Simulation summary

1. CuPt$_{7}$ (space group Fm$\bar{3}$m), Ni substitutional on Pt (next to 12 Pt), 1/28 substitution: r²SCAN substitution energy -0.06 eV
2. Cs4MgP2 (space group R-3m): HSE06 elastic constant C44 3.56 GPa, Poisson's ratio (Hill average) 0.315, longitudinal speed of sound in a polycrystal 2.481 km/s, transverse speed of sound in a polycrystal 1.289 km/s, elastic Debye temperature 119.7 K
3. Ru (space group R-3m), (0001) surface, 10.7 Å film: HISS work function 5.04 eV [experiment: Ru (P63/mmc): work function = 5.52 eV (single crystal, (0001) face, photoemission)]
4. K2HgSnSe4 (space group I-42m): HSE06 calculated widest gap near the Fermi level 2.427 eV, calculated gap between filled and empty levels 2.427 eV [experiment: K2HgSnSe4 (tetragonal): band gap = 2.01 eV]